formula; symmetry; theory; result; experimental value
BiPtTe; P2₁3, No. 198; r2SCAN+rVV10; "ρ_calc 11.80 g/cm³; signed distance to the hull of all other phases (positive above) -14 meV atom⁻¹; cohesive energy 4.09 eV atom⁻¹; N(EF) 0.46 per eV per atom"; BiPtTe (maslovite, Pa-3): density 11.81 g/cm³
CaMg₂GaN₃; Imm2, No. 44; r2SCAN, of the electrons alone, at long wavelengths; "refractive index 2.274; refractive index anisotropy (Δn) 0.097"; -